DFT results

crystal  symmetry  method  result
MoSi  #198  r2SCAN  density 7.19 g/cc; ΔE vs. competing phases 107 meV per atom; cohesive energy 5.47 eV atom⁻¹; DOS at the Fermi level 0.61 per eV per atom
BiSrI  #139  PBEsol  density 6.87 g/cc; DOS at the Fermi level 0.21 per eV per atom